DFT results

* TaReS4 (space group Pm): DFT (PBE) calculated Eg 0.6 eV
* chalcopyrite AgAlS2 (space group I-42d), (110) surface, 8.0 Å film: PBEsol+D3(BJ) calculated Eg 2.0 eV; vs experiment: bulk AgAlS2 (chalcopyrite, I-42d): band gap = 3.13 eV